Computed values

* inverse spinel cadmium indate (space group Imma), +0.75% equibiaxial strain in (001): DFT-PBEsol a-axis length 6.424 Å, unit-cell edge length b 6.625 Å, lattice constant c 9.141 Å, ρ_calc 6.932 g/cm^3, nearest-neighbor distance averaged over all atoms 2.124 Å, min. Cd–1NN distance 2.280 Å; vs observed: unstrained CdIn2O4 (spinel, Fd-3m): density = 6.92 g/cm³ (powder)
* zirconium(IV) sulfide (space group P2_1/c), +1.6% equibiaxial strain in (010): DFT-PBEsol theoretical smallest direct gap 0.888 eV
* NbVC2 (space group P-6m2), (0001) plane strained biaxially by -3%, remaining dimensions unchanged: PET-OMat-S (machine-learned potential) (remark: without LO-TO splitting) highest phonon wavenumber at q = 0 (without LO–TO splitting) 706 cm-1
* Ni2PtCo2 (space group R-3m), +0.8% equibiaxial strain in (0001): DFT-PBEsol theoretical band gap E_g 0.00 eV
* SiGe2C (space group P-4m2), +0.5% uniaxial deformation along [100]: DFT-PBEsol lattice constant c 5.152 Å, ρ_calc 4.678 g/cm^3, nearest-neighbor distance averaged over all atoms 2.147 Å, min. Ge–1NN distance 2.085 Å, longest Ge–neighbour distance in the first coordination sphere 2.331 Å, avg. transverse strain ε_T -0.123 %
* Heusler FeCo2In (space group Fm-3m), at 9 GPa: DFT (LDA) (remark: doubtful) density of states N(E) averaged over approximately E_F ± 0.2 eV 0.322 states/eV per atom, spin polarisation in the vicinity of the Fermi level 22.30 %
* Al3P3N8 (space group P-6), cell parameters taken from Al3V3N8: DFT-PBEsol theoretical band gap E_g 0.00 eV
* MoTiCSi (space group R3m): DFT-r2SCAN density of states N(E) averaged over approximately E_F ± 0.2 eV 0.734 states/eV per atom, average Fermi velocity 3.555 10⁵ m/s
* InSc2Y3N6 (space group P2/m): DFT-r2SCAN electron effective mass 0.30 m0
* HgMgO2 (space group Cm): PET-OMat-S (machine-learned potential) mean atomic volume 15.0 Å³ per atom
* zinc-blende ZnS (space group F-43m): PBEsol+U (remark: doubtful: it includes the strain energy of another functional's geometry) relative energy vs. the R3m polymorph -1.08 meV atom⁻¹
* Ru (space group Fm-3m): DFT-PBEsol C44 276.1 GPa, Hill-averaged Poisson ratio 0.248, isotropic aggregate V_P 7.032 km/s, polycrystalline shear wave velocity 4.073 km/s, Debye temperature derived from elastic moduli 567.2 K; vs observed: Ru (P63/mmc): Debye temperature = 600 K (0 K); Ru (hcp, P63/mmc): Poisson's ratio = 0.25, longitudinal speed of sound = 6530 m/s (293 K), transverse speed of sound = 3740 m/s
* CuO (space group P42/mmc), -1.5% biaxial strain in the (001) plane: CHGNet 0.3.0 (machine-learned potential) energy difference ΔE with respect to the unstrained lattice 2.468 meV atom⁻¹, avg. in-plane stress (+ = tension) -2.266 GPa
* SnGeSi2O8 (space group Imm2), at p = 15 GPa: DFT-PBEsol hole effective mass (harmonic mean over directions) 1.251 m0
* GaInAsP (space group Cm): DFT-PBEsol mean atomic volume 24.0 Å³ per atom
* iridium: DFT (LDA) K_0 408 GPa; vs observed: bulk modulus = 341 GPa (fcc, 300 K, neon pressure medium, to 70 GPa, XRD compression)